First-principles data

Al(NMe2)3 adsorbed on a free monolayer of MoS2, coverage 0.72 per nm², intact / r2SCAN+rVV10 / shortest nonbonded C···S distance between adsorbate C and surface S 3.33 Å